According to HSE06, the (101) SrBa2BN3 surface (P4/mmm) (terminated by half a plane of Sr, with Ba beneath, from the bulk band edges) (remark: The ionisation energy lies outside the usual range, so it may be wrong) has an E_vac − E_CBM of -0.34 eV.
At the HSE06 level, the nitrogen–vacancy complex (N_As–Vac_Ga) in cubic GaAs shows a total magnetic moment in charge state -2 of 1 Bohr magnetons and a total magnetic moment in charge state -3 of 0 Bohr magnetons.
At the r2SCAN with HSE06 band edges level, fluorine incorporated on the selenium sublattice (F_Se) in β-Ga2Se3 (Cc) (site 4a at 0.13 0.41 0.36) shows an unpaired-spin count for q = +1 of 0.00, an unpaired-spin count for q = 0 of 1 and an unpaired-spin count for q = -1 of 0.00.
According to r2SCAN+rVV10, KH3S2 (Cmc21) has a formation energy from the elements of -0.52 eV atom⁻¹.
According to r2SCAN, the (100) TbAsSe surface (Pnma) (Se-terminated, with Tb beneath) has an average surface stress (fxx + fyy)/2 (positive in tension) of 2.5 N/m.
According to r2SCAN with HSE06 band edges, fluorine incorporated on the oxygen sublattice (F_O) in perovskite ScYO3 (site 4c at 0.44 0.25 0.63, in the growth that favours it most) (remark: further charges may be stable) has a formation energy in the +1 charge state with the Fermi level at the valence band maximum of -4.18 eV and a formation energy in the 0 charge state with the Fermi level at the valence band maximum of 1.43 eV.
According to r2SCAN+rVV10, the (101) surface of CO2 (P42/mnm) (ending in O over C) has an average surface stress (fxx + fyy)/2 (positive in tension) of 0.0 N/m.
According to r2SCAN, the (111) B2 MnV surface (terminated by half a plane of Mn, with V beneath) has a work function Φ of 3.90 eV.
According to r2SCAN+rVV10, the (102) B2S3 surface (P21/c) (B2S3-terminated, with B2S3 beneath) has a surface relaxation Δz of the outer S atoms (relative to the slab center, outward positive) of 0.03 Å and a surface relaxation Δz of the outer B atoms (relative to the slab center, outward positive) of 0.02 Å.
According to r2SCAN, the (010) Ni3Ge4 surface (C2/m) (Ni3Ge4-terminated, with Ni3Ge4 beneath) has an average surface stress (fxx + fyy)/2 (positive in tension) of 1.6 N/m.
According to r2SCAN+rVV10, HfIn2I4Cl2 (C2/m) has an average volume per atom of 34.7 A^3/atom.
According to r2SCAN with HSE06 band edges, interstitial titanium (Ti_i) in TiMg4N4 (P-1) has an unpaired-spin count for q = +4 of 0.00, an unpaired-spin count for q = +3 of 1 and an unpaired-spin count for q = +2 of 0.00.